1. Ru substituting for Ni at the Σ5 (310)[001] symmetric tilt grain boundary in CsCl-type NiAl, 3.86 solute atoms per nm²: r2SCAN shortest Ru-Al distance 2.56 Å, shortest Ru-Ru distance 2.86 Å, shortest Ru-Ni distance 3.06 Å, expansion normal to the boundary, relative to the clean one 0.04 Å